DFT-r2SCAN run on trigonal InGaAsSb(11-20) slab in P3m1, trigonal, thickness t = 10.7 Å (remark: doubtful: it includes the strain energy of another functional's geometry) finished: surface energy = 0.48 J/m2
DFT-HSE06 run on HfS2, V(Hf)^{0} in a sheet, supercell of 36 atoms finished: computed widest gap near the Fermi level = 1.058 eV, largest spin moment on one atom = 0.363 μB
DFT-PBE run on monoclinic Mg3PAs in Pm, monoclinic, Al(Mg) (site 2 of 3), 1 out of 18 (remark: doubtful: it includes the strain energy of another functional's geometry) finished: substitution energy = 1.11 eV
r²SCAN+D3(BJ) run on InS, sheet finished: ionization energy = 6.64 eV
DFT-PBEsol run on GeSb2Se4 in R-3m, (11-20) surface, 7.7 Å film finished: surface energy = 0.11 J/m2
DFT-PBE run on tetragonal MgZnSe2(110) slab in P4/mmm, tetragonal, thickness t = 8.2 Å (remark: doubtful: the k-mesh, or the interpolation on it, may be too coarse) finished: work function = 4.98 eV
DFT (LDA) run on WS2 in P63/mmc, sheet, 1 layer finished: computed smallest direct gap = 1.983 eV; vs lab value: bulk WS2 (P63/mmc): smallest direct gap = 2.0 eV (300 K, A exciton transition energy, exciton binding not added)
DFT-PBE run on CuAlSSe in Cc finished: volume = 20.4 Å³/atom